Simulation summary

rhombohedral Al₃Hf₂Ir in #166 was studied in DFT (r2SCAN), where its B0 equals 164 GPa.

rhombohedral BiNiSn in #166 was studied in r²SCAN+rVV10, where its worst-axis ρ0λ equals 23.2 ×10⁻¹⁶ Ω m².

Within r²SCAN+rVV10 shifted to the HSE06 gap, monoclinic Cl₃Sc₂ in #12 is found to have a static index of refraction (electronic only) of 2.63, an optical permittivity ε_opt of 6.92, a n at 589 nm of 1.70, a long-wavelength birefringence of 0.109, a birefringence at 589 nm of 0.408 and a direct-transition absorption onset at α = 1 × 10⁴ cm⁻¹ of 1.26 eV.

Within r²SCAN+rVV10, monoclinic Ag₂CaCl₈Tl in #10 is found to have a magnetic moment per atom of 0.00 μB per atom.

monoclinic Gd₃NaO₁₄Sb₂Ti₂ in #12 was studied in r²SCAN shifted to the HSE06 gap, where its direct-transition absorption onset at α = 1 × 10⁴ cm⁻¹ equals 4.66 eV, its calculated absorption edge offset above Eg equals 0.54 eV, its direct-transition absorption onset at α = 10 × 10⁴ cm⁻¹ equals 5.07 eV, its direct optical absorption coefficient α at λ = 589 nm equals 0.00 per μm and its photovoltaic efficiency limit of a 0.5 μm film from direct optical transitions equals 0.0 %.

Within DFT (r2SCAN), cubic Ba₂MgO₆Ta in #225 is found to have a real relative permittivity (n² − k²) at 633 nm of 2.5 and an absorptive part ε2 of the complex permittivity for 633 nm light of 0.17.

Within r²SCAN+rVV10, Ba2Eu2BiSbO in I4mm is found to have an average volume per atom of 32.0 Å³ per atom.

orthorhombic CaS₃Sn in #62 was studied in DFT (r2SCAN), where its B/G equals 2.00, its compressional wave velocity equals 4.85 km s⁻¹, its S-wave velocity VS equals 2.65 km s⁻¹, its mean acoustic wave velocity equals 2.96 km s⁻¹, its Debye temperature θD equals 316 K and its theoretical minimum κL equals 0.73 W/m-K.

Within DFT (r2SCAN), hexagonal LaNi₂ in #191 is found to have a CIELAB lightness L* of 81, an a* value of -2, a CIELAB b* (+ yellow, − blue) of 1 and a CIELAB chroma C* of 2.

trigonal CoIrO₆Pd in #163 was studied in r²SCAN+U, where its 3d orbital population per Co atom (occupied states) equals 7.1, its occupied Co 3d band center relative to the Fermi level equals -3.06 eV, its 4d orbital population per Pd atom (occupied states) equals 7.8, its occupied Pd 4d band center relative to the Fermi level equals -4.26 eV, its 5d orbital population per Ir atom (occupied states) equals 6.1 and its occupied Ir 5d band center relative to the Fermi level equals -4.98 eV.

Within r²SCAN+rVV10, Cs2K2HgBi2 in R-3m is found to have a formation energy per atom of -0.48 eV per atom.

Within DFT (r2SCAN), tetragonal Cu₃Mn in #139 is found to have a Mn 3d partial density of states at the Fermi level per eV per Mn atom of 0.27 and a Cu 3d partial density of states at the Fermi level per eV per Cu atom of 0.066.

tetragonal Ga₂Ir₂Y in #139 was studied in DFT (r2SCAN), where its volume-normalized absorption cross section of a small nanosphere in water (400–700 nm) equals 16 μm²/μm³ and its volume-normalized absorption cross section of a small nanosphere in water (700–1350 nm) equals 6.3 μm²/μm³.

Within DFT (r2SCAN), monoclinic Ca₂Ge₂Ir in #12 (remark: metallic, and in good metals electrons carry most of the heat) is found to have a B/G of 1.51, a compressional wave velocity of 4.56 km s⁻¹, a S-wave velocity VS of 2.70 km s⁻¹, a mean acoustic wave velocity of 2.99 km s⁻¹, a Debye temperature θD of 321 K and a theoretical minimum κL of 0.72 W/m-K.

hexagonal Al₃Cu₂MnTi₃ in #189 was studied in DFT (r2SCAN), where its formation energy per atom equals -0.27 eV per atom.

Within DFT (r2SCAN), TiFePt14 in P4/mmm is found to have a worst-axis ρ0λ of 10.3 ×10⁻¹⁶ Ω m² and a current spin polarization of -3 %.